{"compound": "Na2CaMnP2O8", "space_group": "P-3m1", "method": "SevenNet-l3i5 (machine-learned potential)", "remark": "without LO-TO splitting", "top zone-centre optical mode [1/cm]": 1108}